Computed values

Ta4BaO6 (P4/mmm, tetragonal) was studied in MACE-MPA-0 (machine-learned potential), where its average volume per atom equals 13.5 A^3/atom.

Within HSE12, C7H6ClNO4S (P-1, triclinic) is found to have a theoretical E_gap of 4.04 eV.